Simulation summary

Compound & Space group & Case & Method & Remark & Result & experiment \\
\hline
KLiTa$_{2}$O$_{6}$ & R3 & neutral vacant Ta site (site 1 of 2), 30-atom simulation cell & HSE06@PBE & - & calculated widest band gap in the vicinity of the Fermi level 2.370 eV; calculated energy gap between occupied and unoccupied states 2.370 eV; total spin magnetic moment of the cell 5 μB; maximum local spin moment 0.670 μB & - \\
HfTiN$_{2}$(010) surface & C2/m & film thickness 7.7 Å & GGA-PBE & - & DOS within ~0.2 eV of E$_{F}$ 0.539 states/eV per atom & - \\
LiMg7 & P-6m2 & Zr substituting for Li, 11.1% Zr & r²SCAN & - & DOS within ~0.4 eV of E$_{F}$ 0.374 states/eV per atom & - \\
SnSi$_{2}$ & P3m1 & - & HSE & - & calculated widest band gap in the vicinity of the Fermi level 0.603 eV; calculated energy gap between occupied and unoccupied states 0.603 eV & - \\
theta-Al$_{2}$O$_{3}$ & - & - & PBE+D4 & doubtful: it includes the strain energy of another functional's geometry & heat of formation -3.11 eV/atom & Al2O3 (corundum (α), R-3c): formation enthalpy = -399.09 kcal/mol (298 K) \\
In$_{2}$SeS & R3m & nanosheet, 3-layer-thick film & r²SCAN+D3(BJ) & doubtful & hole conductivity effective mass (directional harmonic mean) 2.000 mₑ & - \\
3R-CaSi$_{2}$ & - & substitutional Ni on the Si site, -1.2% biaxial strain in the (0001) plane, 1/32 doping & GGA-PBEsol & - & a 3.764 Å; c 15.70 Å; mean dopant-site bond length (CN = 3) 2.245 Å; change in cell volume per atom -0.315 % & - \\
Ca$_{2}$Zn$_{2}$S$_{3}$Se(11$\bar{2}$0) surface & P3m1 & film thickness 8.3 Å & LDA & - & ionization potential 5.41 eV & - \\
Ni$_{3}$Fe(100) surface & I4/mmm & film thickness 3.5 Å & GGA-PBEsol & - & net magnetization 1.28 μB/atom & - \\
NbVS$_{2}$Se$_{2}$ & - & nanosheet & rSCAN & - & DOS within ~0.4 eV of E$_{F}$ 0.464 states/eV per atom; spin polarisation in the vicinity of the Fermi level 42.76 %; maximum local spin moment 1.441 μB & - \\
MgAl(001) surface & Fd$\bar{3}$m & film thickness 4.2 Å & GGA-PBEsol & - & average nearest-neighbor distance 2.748 Å; z$_{max}$ − z$_{min}$ of the slab's atomic positions 2.451 Å; smallest interatomic separation 2.667 Å & - \\
PtTe & R$\bar{3}$m & substitutional Sb on the Te site, doped with 7.14% antimony & PBE+D3(BJ) & - & DOS within ~0.4 eV of E$_{F}$ 0.454 states/eV per atom & - \\
SnSi$_{3}$Ge$_{4}$ & Pmm2 & neutral antisite Si on the Sn sublattice, supercell size: 32 atoms, reference: pure elements & r²SCAN+rVV10 & doubtful: it includes the strain energy of another functional's geometry & defect formation enthalpy ΔH$_{f}$ -0.09 eV & - \\
Ni & - & (10$\bar{1}$0)-oriented film, ~9 Å thick, outermost Ni replaced by Pt & GGA-PBE & - & average nearest-neighbor distance 2.471 Å; thickness between the outermost atoms 7.439 Å; minimum distance d$_{min}$ from a substitution site to any atom in the rest of the slab 2.521 Å & - \\
Cu$_{2}$GaAlO$_{4}$(11$\bar{2}$0) surface & P$\bar{3}$m1 & film thickness 5.9 Å & r²SCAN+D3(BJ)-ATM & - & E$_{vac}$ − E$_{CBM}$ 3.47 eV & - \\
CaAl2PbSi & P3m1 & - & GGA-PBE & - & minimum optical phonon frequency ω$_{min}$ at the Γ point (imaginary modes negative) 62.19 cm^-1 & - \\
β-Ge$_{3}$N$_{4}$ & - & substitutional Sb on the Ge site, sublattice concentration 1/12 & r²SCAN & doubtful: it includes the strain energy of another functional's geometry & substitution energy E$_{sub}$ 3.79 eV & - \\
SnBeS$_{2}$ & Cm & nanosheet, 3-layer-thick film & LDA & doubtful & E$_{vac}$ − E$_{CBM}$ 4.87 eV & - \\
cubic Mg$_{2}$Ge & - & substitutional Sb on the Ge site, sublattice concentration 1/8 & GGA-PBEsol & - & a 6.409 Å; mean dopant-site bond length (CN = 8) 2.927 Å; change in cell volume per atom 2.301 % & - \\
InGa$_{4}$P$_{2}$As$_{3}$ & R3m & - & SevenNet-0+D3(BJ) (machine-learned potential) & - & G$_{H}$ 24.94 GPa; Hill-averaged Young's modulus 66.53 GPa; C11 101.0 GPa; C12 49.91 GPa; C13 45.00 GPa; C33 118.9 GPa & - \\
WTa$_{2}$(010) surface & Fmmm & film thickness 6.9 Å & GGA-PBEsol & - & average nearest-neighbor distance 2.735 Å; z$_{max}$ − z$_{min}$ of the slab's atomic positions 4.589 Å; smallest interatomic separation 2.708 Å & - \\
HfPtSi & F$\bar{4}$3m & neutral vacant Pt site, supercell size: 24 atoms, reference: pure elements & GGA-PBEsol & doubtful: it includes the strain energy of another functional's geometry & defect formation enthalpy ΔH$_{f}$ 3.41 eV & - \\
MgZnSe2 & R-3m & (10-10) surface, 4.4 Å film & GGA-PBEsol & - & workfunction 4.40 eV & - \\
Re$_{2}$Cr & P$\bar{3}$m1 & - & PW91 & - & calculated energy band gap 0.00 eV & - \\